Calculations on a slab model of the monoclinic Hf0.5Zr0.5O2 (011) surface (P21/c, free-standing, 8 cation layers) (hafnium and zirconium occupying alternate planes, 4 H2O added to each face of the 38 Å² cell) with r2SCAN+rVV10 (remark: not checked against measurements; some molecules are loosely bound and turn easily; sensitive to the arrangement of H) yield an average net cation charge from Bader analysis in cation layer 7, counted from the termination with the higher vacuum level of 2.67 e and an average net cation charge from Bader analysis in cation layer 8, counted from the termination with the higher vacuum level of 2.69 e.
With r2SCAN+rVV10, we obtain for a free-standing (011) film of 8 cation layers cut from polar orthorhombic (Pca21) HfO2 (polar axis c, in-plane lattice relaxed, with areas as cut, with 1 × (OH⁻ added on the positive face and H⁺ added on the negative face) per 37 Å² cell) (remark: not checked against measurements) an average Bader charge on the cations of cation plane 7, counting from the surface with positive polarization charge of 2.67 e and an average Bader charge on the cations of cation plane 8, counting from the surface with positive polarization charge of 2.61 e.
Calculations on a freestanding ZrO2 membrane with (101) faces and 8 cation layers, derived from the polar oIII polymorph (Pca2_1) (polar axis ∥ c, double-sided H2O adsorption at 5 per 37 Å² per face) with r2SCAN+rVV10 (remark: not checked against measurements; it may have no barrier to the lower form; only metastable) yield an average Bader charge on the cations of cation plane 7, counting from the surface with positive polarization charge of 2.70 e and an average Bader charge on the cations of cation plane 8, counting from the surface with positive polarization charge of 2.71 e.
With r2SCAN+rVV10, we obtain for c-CeO2(110) (fluorite, Fm-3m, free-standing slab, 8 cation layers) (2 HF(ads) per side per cell, cell area 42 Å²) (remark: not checked against measurements; sensitive to the arrangement of H) an average net cation charge from Bader analysis in cation layer 7, counted from the termination with the higher vacuum level of 2.40 e and an average net cation charge from Bader analysis in cation layer 8, counted from the termination with the higher vacuum level of 2.41 e.